Relaxed structures from a DFT study of the aqueous cleavage of the Si-O bond of Si(OH)3-OHf(OH)3 (a cluster model of a silicate of Hf) by water (helped by H3PO4); 3 further explicit waters

They can include metastable forms and fragments. Learned potentials proposed many of the starting structures.

The products' complex (17 H, 1 Hf, 15 O, 1 P and 1 Si atoms, singlet), relaxed in B3LYP-D4 in a continuum of water:
35
pbc="F F F"
O 1.682 1.951 -0.873
Hf -0.198 1.219 -1.196
O -2.16 0.217 -1.673
O 0.623 -0.153 -2.812
O -0.959 2.1 0.485
Si 1.696 1.408 2.804
O 2.314 2.355 1.649
O 2.082 2.169 4.2
O 2.33 -0.125 2.812
O 0.09 1.154 2.634
O -0.95 -1.249 2.059
P -0.073 -1.729 0.827
O 1.33 -2.175 1.414
O -0.716 -2.909 0.174
O 0.158 -0.528 -0.079
O -0.76 2.537 -2.586
O -3.096 -2.121 -0.91
O -0.012 -2.72 -2.548
H 3.271 -0.232 3.022
H -2.703 0.532 -2.411
H 0.387 -1.129 -2.743
H 2.096 2.187 0.68
H 1.884 1.732 5.042
H 1.781 -1.453 1.937
H -3.324 -2.681 -1.668
H -0.635 -0.367 2.412
H 0.49 0.107 -3.737
H 2.442 1.727 -1.428
H -0.287 -2.859 -1.613
H -0.361 1.6 1.835
H -1.476 2.596 -3.23
H -2.516 -0.683 -1.394
H -2.289 -2.532 -0.512
H -1.343 2.988 0.499
H -0.798 -2.935 -3.074
